Simulation summary

(010)-oriented Ta₁₅AuCa₈O₄₈ surface [#1] by r²SCAN -> surface energy 1.26 J/m²